{"formula": "BiInSe₃", "case": "neutral V(Se) center (next to 3 Bi and 3 In) in a sheet, 35-atom host supercell", "xc": "PBEsol", "remark": "doubtful", "ionization potential (IP) [eV]": 5.20}